Relaxed structures from a DFT study of the etch step (*Ge)(*Si)(*SiCl)GeCl + Cl(g) → (*Si)(*SiCl)GeCl2 + *Ge• (Cl• breaking the Ge-Ge back bond) on Si0.5Ge0.5(100)-(2×1), with one Cl on each dimer atom

They can include metastable forms and reference structures, such as a clean host or a free molecule. Learned potentials proposed many of the starting structures, and made any amorphous part.

A slab (Cl9Ge28H16Si28, net moment 1 μB), relaxed in r2SCAN+rVV10 with the first 32 atoms held:
81
Lattice="11.0667 0 0 0 11.0667 0 0 0 27.5" pbc="T T F"
H 3.596 0.844 6.008
H 9.13 0.837 6.005
H 4.705 1.918 6.013
H 10.255 1.961 6.027
H 0.814 3.578 6.035
H 6.37 3.603 6.013
H 1.926 4.693 6.019
H 7.489 4.716 6.039
H 9.122 6.337 6.039
H 3.593 6.367 6
H 4.722 7.495 6.027
H 10.248 7.492 6.04
H 0.82 9.111 6.042
H 6.348 9.117 6.04
H 1.931 10.231 6.012
H 7.464 10.232 6.009
Ge 2.767 0 6.954
Ge 8.3 0 6.954
Si 0 2.767 6.954
Ge 5.533 2.767 6.954
Ge 2.767 5.533 6.954
Si 8.3 5.533 6.954
Si 0 8.3 6.954
Si 5.533 8.3 6.954
Si 1.383 1.383 8.337
Ge 6.917 1.383 8.337
Si 4.15 4.15 8.337
Ge 9.683 4.15 8.337
Si 1.383 6.917 8.337
Si 6.917 6.917 8.337
Ge 4.15 9.683 8.337
Ge 9.683 9.683 8.337
Si 2.726 2.805 9.668
Si 0.049 5.513 9.696
Ge 5.536 5.533 9.718
Ge 2.754 8.28 9.736
Si 8.259 8.301 9.681
Si 5.546 11.049 9.711
Ge 0.002 0.044 9.756
Ge 8.328 2.744 9.781
Ge 4.114 1.385 10.99
Ge 9.661 6.897 10.982
Si 1.37 4.126 11.121
Si 6.932 4.163 11.066
Si 1.399 9.701 11.059
Si 9.715 1.401 11.213
Ge 4.163 6.92 11.211
Ge 6.904 9.664 11.154
Ge 5.53 2.776 12.38
Si 8.282 5.541 12.369
Ge 11.055 8.319 12.362
Si 2.771 11.054 12.376
Si 0.035 2.768 12.561
Ge 2.726 5.492 12.597
Si 5.538 8.307 12.629
Ge 8.339 11.059 12.609
Si 1.428 1.293 13.82
Si 6.975 6.848 13.839
Si 4.103 9.765 13.85
Ge 6.84 1.415 13.924
Ge 9.657 4.232 13.854
Ge 1.291 6.966 13.92
Si 9.774 9.626 13.888
Ge 4.223 4.114 13.956
Si 5.03 0.437 15.128
Ge 3.277 2.168 15.101
Ge 7.774 3.321 15.127
Si 6.064 5.099 15.131
Si 10.546 6.035 15.149
Ge 8.814 7.781 15.086
Ge 2.249 8.876 15.1
Si 0.479 10.602 15.08
Cl 11.027 0.053 16.991
Cl 5.624 5.633 17.046
Cl 11.011 5.524 17.064
Cl 8.258 8.332 17.1
Cl 2.759 8.378 17.136
Cl 5.502 10.999 17.05
Cl 2.627 2.511 17.164
Cl 8.287 2.832 17.166
Cl 2.833 4.62 18.872

A slab (Cl9Ge28H16Si28, net moment 1 μB), relaxed in r2SCAN+rVV10 with the first 32 atoms held:
81
Lattice="11.0667 0 0 0 11.0667 0 0 0 27.5" pbc="T T F"
H 3.596 0.844 6.008
H 9.13 0.837 6.006
H 4.704 1.918 6.013
H 10.255 1.961 6.027
H 0.814 3.578 6.035
H 6.37 3.603 6.013
H 1.926 4.693 6.019
H 7.489 4.716 6.039
H 9.122 6.337 6.039
H 3.593 6.368 6
H 4.722 7.494 6.027
H 10.248 7.492 6.04
H 0.82 9.111 6.042
H 6.348 9.117 6.04
H 1.931 10.231 6.012
H 7.464 10.232 6.009
Ge 2.767 0 6.954
Ge 8.3 0 6.954
Si 0 2.767 6.954
Ge 5.533 2.767 6.954
Ge 2.767 5.533 6.954
Si 8.3 5.533 6.954
Si 0 8.3 6.954
Si 5.533 8.3 6.954
Si 1.383 1.383 8.337
Ge 6.917 1.383 8.337
Si 4.15 4.15 8.337
Ge 9.683 4.15 8.337
Si 1.383 6.917 8.337
Si 6.917 6.917 8.337
Ge 4.15 9.683 8.337
Ge 9.683 9.683 8.337
Si 2.729 2.793 9.667
Si 0.049 5.508 9.697
Ge 5.532 5.545 9.711
Ge 2.754 8.282 9.74
Si 8.247 8.306 9.685
Si 5.538 11.049 9.713
Ge 0.011 0.042 9.754
Ge 8.337 2.742 9.78
Ge 4.11 1.376 11.004
Si 6.94 4.18 11.038
Ge 9.658 6.895 10.975
Si 1.367 4.108 11.113
Si 1.414 9.713 11.067
Si 9.728 1.393 11.212
Ge 4.155 6.919 11.218
Ge 6.877 9.659 11.167
Ge 5.538 2.806 12.338
Ge 11.058 8.332 12.348
Si 8.277 5.547 12.365
Si 2.774 11.051 12.422
Si 0.052 2.75 12.577
Ge 2.726 5.472 12.586
Ge 8.333 11.057 12.588
Si 5.508 8.301 12.669
Ge 9.662 4.23 13.833
Si 1.451 1.289 13.881
Ge 6.854 1.454 13.857
Ge 4.22 4.09 13.933
Si 6.962 6.839 13.853
Ge 1.28 6.951 13.87
Si 9.741 9.597 13.863
Si 4.103 9.791 13.925
Si 5.118 0.479 15.135
Ge 7.773 3.334 15.11
Si 6.046 5.081 15.119
Si 10.55 6.025 15.13
Ge 8.814 7.753 15.087
Si 0.334 10.652 15.107
Ge 3.311 2.189 15.17
Ge 2.364 9.28 15.569
Cl 2.691 7.361 16.588
Cl 10.577 0.317 16.83
Cl 6.032 11.005 16.887
Cl 2.747 2.944 17.115
Cl 10.907 5.447 17.054
Cl 5.666 5.571 17.067
Cl 8.342 8.25 17.137
Cl 8.218 2.915 17.181
Cl 2.817 10.544 17.322

A slab (Cl9Ge28H16Si28), relaxed in r2SCAN+rVV10 with the first 32 atoms held:
81
Lattice="11.0667 0 0 0 11.0667 0 0 0 27.5" pbc="T T F"
H 3.596 0.844 6.008
H 9.13 0.837 6.005
H 4.705 1.918 6.013
H 10.255 1.961 6.027
H 0.814 3.578 6.035
H 6.37 3.603 6.013
H 1.926 4.693 6.019
H 7.489 4.716 6.039
H 9.122 6.337 6.039
H 3.593 6.367 6
H 4.722 7.495 6.027
H 10.248 7.492 6.04
H 0.82 9.111 6.042
H 6.348 9.117 6.04
H 1.931 10.231 6.012
H 7.464 10.232 6.009
Ge 2.767 0 6.954
Ge 8.3 0 6.954
Si 0 2.767 6.954
Ge 5.533 2.767 6.954
Ge 2.767 5.533 6.954
Si 8.3 5.533 6.954
Si 0 8.3 6.954
Si 5.533 8.3 6.954
Si 1.383 1.383 8.337
Ge 6.917 1.383 8.337
Si 4.15 4.15 8.337
Ge 9.683 4.15 8.337
Si 1.383 6.917 8.337
Si 6.917 6.917 8.337
Ge 4.15 9.683 8.337
Ge 9.683 9.683 8.337
Si 2.729 2.797 9.67
Si 0.051 5.508 9.701
Ge 5.533 5.542 9.712
Ge 2.753 8.281 9.743
Si 8.25 8.306 9.682
Si 5.536 11.051 9.714
Ge 0.012 0.042 9.756
Ge 8.338 2.743 9.783
Ge 4.106 1.376 11.008
Si 6.939 4.175 11.043
Ge 9.656 6.893 10.971
Si 1.372 4.116 11.122
Si 1.406 9.707 11.071
Si 9.731 1.397 11.214
Ge 4.154 6.913 11.219
Ge 6.881 9.658 11.158
Ge 5.532 2.806 12.346
Si 8.281 5.546 12.367
Ge 11.052 8.32 12.356
Si 2.774 11.042 12.423
Si 0.064 2.747 12.588
Ge 2.72 5.49 12.617
Ge 8.329 11.059 12.585
Si 5.517 8.298 12.658
Ge 9.677 4.238 13.832
Si 1.451 1.271 13.893
Ge 6.843 1.44 13.858
Ge 4.211 4.085 13.949
Si 6.96 6.834 13.854
Ge 1.3 6.999 13.911
Si 9.733 9.599 13.861
Si 4.102 9.765 13.912
Ge 7.779 3.329 15.11
Si 6.05 5.073 15.128
Si 10.554 6.049 15.146
Ge 8.803 7.76 15.091
Si 0.339 10.621 15.112
Si 5.102 0.46 15.153
Ge 3.306 2.173 15.184
Ge 2.325 9.132 15.485
Cl 2.774 7.329 16.675
Cl 10.574 0.275 16.837
Cl 6.036 11.011 16.899
Cl 2.75 2.926 17.13
Cl 5.702 5.548 17.084
Cl 10.898 5.464 17.069
Cl 8.32 8.255 17.138
Cl 8.237 2.9 17.173
Cl 2.807 10.529 17.19
